Simulation summary

alpha-Al2O3 (R-3c), Mg on Al's site next to Mg on Al's site, charge -1, spin 1/2, about C1 symmetry, nucleus: O with 2 Al at 1.83 to 1.95 Å and 2 Mg at 2.02 to 2.29 Å, with the most spin by r2SCAN on HSE06 geometries -> ¹⁷O quadrupole coupling constant -11.0 MHz, Voronoi spin population of the atom 0.626 electrons
HfO2 (Pca21), Zr on Hf's site next to a vacancy of O, charge +1, spin 1/2, on the O site with 3 Hf at a mean 2.10 Å, about C1 symmetry, nucleus: O with 2 Hf at 2.05 to 2.15 Å and 1 Zr at 2.12 Å, 2.12 Å from the atom with the most spin by r2SCAN on HSE06 geometries (remark: the electron may be partly the host's own) -> ¹⁷O quadrupole coupling constant 0.85 MHz, Voronoi spin population of the atom 0.046 electrons
baddeleyite (zirconia), defect pair of oxygen-site carbon and zirconium-site lanthanum, charge 0, spin 1/2, on the O site with 4 Zr at a mean 2.21 Å, about C1 symmetry, nucleus: O with 1 C at 1.39 Å and 3 Zr at 2.23 to 2.45 Å, 1.39 Å from the atom with the most spin by r2SCAN on HSE06 geometries -> ¹⁷O quadrupole coupling constant -6.79 MHz, Voronoi spin population of the atom 0.185 electrons